First-principles data

formula, symmetry, system, theory, remark, result, measured
AuScO2, R-3m, -, PET-OMAD-S (machine-learned potential), -, lowest optical phonon at the zone centre (negative if imaginary) 103.7 cm⁻¹, -
AlB3N4, Pmm2, at 1 GPa, GFN1-xTB (tight binding), -, computed smallest direct gap 1.579 eV, -
rhombohedral Hg₂Zn₃S₄Se, R3m, -, Stillinger-Weber (force field), -, lowest optical phonon at the zone centre (negative if imaginary) 36.70 cm⁻¹, -
cubic Sc₂Ti₂O₇, Fd3̄m, -, MS2, doubtful, hole mass (harmonic mean over directions) 1.052 m_e, -
rhombohedral cobalt aluminide (CoAl), R3̄m, antiferromagnetic order between adjacent (0001) planes, DFT-LDA, -, net magnetic moment 0.00 μB/atom, -
tetragonal CoFe₇N₂, P4/mmm, -, GGA-PBE, -, computed band gap 0.00 eV, -
L12 Fe3Ga, Pm-3m, spins alternating (111) planes, GGA-PBE, -, net magnetic moment 0.00 μB/atom, -
monoclinic MgCdZn₂Se₄, Pm, lattice fixed to that of MgCdZn₂S₄, GGA-PBE, -, mean distance to the nearest neighbour 2.402 Å; mean distance from the Se site to its 4 nearest neighbours 2.439 Å, -
monoclinic In₂AlAs₃, Pm, -2.4% uniaxial strain parallel to [100], GGA-PBE, doubtful: the gap is so narrow that the bands may be inverted, hole mass (harmonic mean over directions) 0.079 m_e, -
hexagonal Hf₂Al₃C₄, P6₃/mmc, applied [0001]–[11̄00] shear of +5.4%, MACE-MPA-0 (machine-learned potential), -, energy relative to the unstrained cell 14.42 meV/atom; shear stress 7.232 GPa, -
hexagonal HfZrN₂, P6̄m2, "P6̄m2 configuration, 25% heteroatomic pairs", GGA-PBEsol, -, volume 11.6 Å³/atom, -
orthorhombic hafnium oxide (HfO₂), Pnma, -, GGA-PBEsol, -, mean electron effective mass 0.71 m_e, -
hexagonal Zr₃C₂, P6₃/mmc, -, DFT-LDA, doubtful: it includes the strain energy of another functional's geometry, formation energy -0.78 eV/atom, -
indium(I) iodide (InI), -, nanosheet, RPBE, -, electron affinity 2.37 eV, -
Mn3Zn2Tl, P4/mmm, -, GGA-PBEsol, -, net magnetic moment 1.73 μB/atom, -
trigonal HfSSe, P3m1, biaxially strained by +1.5% in the (0001) plane, r2SCAN meta-GGA, -, computed band gap 0.90 eV, -
cubic tetranickel nitride (Ni₄N), Pm3̄m, -, HSEsol, -, largest spin moment on one atom 0.847 μB, -
Cs2Pb2Cl5Br, Cmmm, -, GGA-PBEsol, -, lattice constant a 11.26 Å; lattice constant b 11.57 Å; lattice constant c 5.597 Å; density 4.269 g/cm³; mean distance to the nearest neighbour 2.987 Å; shortest distance from Cl to its first shell of neighbours 2.816 Å, -
trigonal Ge₂Ga₂Se₅, P3̄m1, -, r2SCAN+rVV10, -, density of states within about 0.2 eV of the Fermi level 0.146 states/eV per atom, -
cubic NbW₂Al, Fm3̄m, -, GGA-PBE, -, formation energy 0.14 eV/atom, -
β-CdH₂O₂, -, +3% uniaxial strain parallel to [112̄0], r2SCAN+rVV10, -, lattice constant a 3.503 Å; lattice constant c 4.518 Å; density 4.960 g/cm³; mean distance to the nearest neighbour 1.235 Å; shortest distance from O to its first shell of neighbours 0.969 Å; longest distance from O to its first shell of neighbours 0.969 Å, "unstrained CdH2O2 (CdI2 type, P-3m1): a = 3.48, c = 4.67 Å; unstrained CdH2O2 (P-3m1): density = 4.79 g/cm³ (given as specific gravity)"
orthorhombic TaNiSi₂, Pmn2₁, lattice fixed to that of HfNiSi₂, AM05, -, computed band gap 0.00 eV, -
triclinic Hf₄SO₇, P1, -2% uniaxial strain parallel to [010], DFT-LDA, -, volume 11.4 Å³/atom, -
monoclinic LaScBr₄Cl₂, Pm, +0.75% uniaxial strain parallel to [001], GGA-PBEsol, doubtful: it relaxed to a cell whose proportions differ from the given one's by over 8%, mean electron effective mass 1.91 m_e, -